{"compound": "Zn₅Au₇La", "space_group": "#5", "system": "neutral vacancy on the Au sublattice (next to 9 Au, 1 La and 4 Zn), 26-atom supercell, elemental reference states", "method": "DFT (PBEsol)", "formation energy [eV]": 0.87}
{"compound": "Al₂CuPt", "space_group": "#225", "system": "neutral vacancy on the Pt sublattice, 32-atom supercell, elemental reference states", "method": "PET-OMat-S (machine-learned potential)", "formation energy [eV]": 2.82}
{"compound": "AlNaP₂S₆", "space_group": "#43", "system": "neutral vacancy on the Al sublattice, 40-atom supercell, elemental reference states", "method": "r2SCAN meta-GGA", "formation energy [eV]": 5.94}
{"compound": "NaRbTeBr₆", "space_group": "#149", "system": "neutral O interstitial defect, 27-atom supercell, elemental reference states", "method": "MACE-MPA-0 (machine-learned potential)", "formation energy [eV]": -0.10}
{"compound": "Cr₃W", "space_group": "#225", "system": "neutral vacancy on the Cr sublattice (next to 8 Cr), supercell size: 32 atoms, chemical potential limit: W-rich", "method": "r2SCAN meta-GGA", "remark": "doubtful: a missing or small moment may come from starting with too little spin, or none", "formation energy [eV]": 3.70}
{"compound": "SnZn₂AuSr", "space_group": "#107", "system": "neutral vacancy on the Sr sublattice, 25-atom supercell, elemental reference states", "method": "HSE06 hybrid DFT", "remark": "doubtful: it includes the strain energy of another functional's geometry", "formation energy [eV]": 3.31}
{"compound": "CsNa2Bi", "space_group": "Pmmn", "system": "neutral Bi vacancy, 32-atom cell, from the pure elements", "method": "r2SCAN meta-GGA", "formation energy [eV]": 3.05}
{"compound": "CaCu12", "space_group": "C2/m", "system": "neutral C interstitial, 26-atom cell, Ca-rich", "method": "HSE06 hybrid DFT", "remark": "doubtful: it includes the strain energy of another functional's geometry", "formation energy [eV]": 2.58}
{"compound": "Ge₆SiC", "space_group": "#160", "system": "neutral vacancy on the Si sublattice, 32-atom supercell, elemental reference states", "method": "DFT (PBEsol)", "formation energy [eV]": 2.87}
{"compound": "Y4PdS2", "space_group": "Cmcm", "system": "neutral Pd vacancy, 28-atom cell, from the pure elements", "method": "r2SCAN meta-GGA", "formation energy [eV]": 2.75}
{"compound": "AgMg₂Ca₃", "space_group": "#12", "system": "neutral H interstitial defect, 36-atom supercell, elemental reference states", "method": "SevenNet-0 (machine-learned potential)", "formation energy [eV]": -0.62}
{"compound": "Sc4AgCu2Al", "space_group": "R-3m", "system": "neutral Cu-on-Ag antisite, 32-atom cell, from the pure elements", "method": "r2SCAN meta-GGA", "formation energy [eV]": -0.08}
{"compound": "Ga4Al2P5As", "space_group": "P3m1", "system": "neutral Ga vacancy (site 2 of 4), 36-atom cell, from the pure elements", "method": "r2SCAN meta-GGA", "formation energy [eV]": 4.79}
{"compound": "Sn₃Zr₅C", "space_group": "#193", "system": "neutral Sn-on-Zr antisite defect (8-fold site), 36-atom supercell, elemental reference states", "method": "r2SCAN+SOC", "remark": "doubtful: it includes the strain energy of another functional's geometry", "formation energy [eV]": 1.76}
{"compound": "MoZrSeTe₃", "space_group": "#156", "system": "neutral vacancy on the Mo sublattice, 24-atom supercell, elemental reference states", "method": "DFT-LDA", "remark": "doubtful: it includes the strain energy of another functional's geometry", "formation energy [eV]": 2.95}
{"compound": "MgZn2Te3", "space_group": "I-4m2", "system": "neutral F interstitial, 30-atom cell, from the pure elements", "method": "TM", "remark": "doubtful: it includes the strain energy of another functional's geometry", "formation energy [eV]": -3.02}
{"compound": "Hf3Ti2W3C4", "space_group": "P3m1", "system": "neutral W-on-Hf antisite (site 2 of 3), 48-atom cell, from the pure elements", "method": "HSE06 hybrid DFT", "remark": "doubtful: it includes the strain energy of another functional's geometry", "formation energy [eV]": 0.06}
{"compound": "CdLiRb₂F₆", "space_group": "#225", "system": "neutral F self-interstitial, 40-atom supercell, elemental reference states", "method": "HSE06 hybrid DFT", "remark": "doubtful: it includes the strain energy of another functional's geometry", "formation energy [eV]": 0.50}
{"compound": "Rh₂Ir₃", "space_group": "#139", "system": "neutral vacancy on the Ir sublattice (next to 4 Ir and 8 Rh), supercell size: 25 atoms, chemical potential limit: Rh-rich", "method": "DFT (PBEsol)", "formation energy [eV]": 1.79}
{"compound": "TiTaMo2", "space_group": "P4mm", "system": "neutral H interstitial, 32-atom cell, from the pure elements", "method": "PET-MAD-S 1.6 (machine-learned potential)", "formation energy [eV]": -0.58}
{"compound": "Ir₃HfB₄", "space_group": "#176", "system": "neutral B-on-Ir antisite defect, 32-atom supercell, elemental reference states", "method": "r2SCAN+D3(BJ)", "formation energy [eV]": 2.82}
{"compound": "ZnO (zinc oxide)", "space_group": "#160", "system": "neutral vacancy on the Zn sublattice (site 2 of 3), supercell size: 24 atoms, chemical potential limit: O-rich", "method": "r2SCAN+D3(BJ)", "formation energy [eV]": 2.86}
{"compound": "TaLiNa₂S₄", "space_group": "#111", "system": "neutral Ta-on-Li antisite defect, 32-atom supercell, elemental reference states", "method": "SevenNet-0 (machine-learned potential)", "formation energy [eV]": 1.55}
{"compound": "InAgNi₄", "space_group": "#216", "system": "neutral Ag-on-In antisite defect, 24-atom supercell, elemental reference states", "method": "r2SCAN meta-GGA", "remark": "doubtful", "formation energy [eV]": 0.68}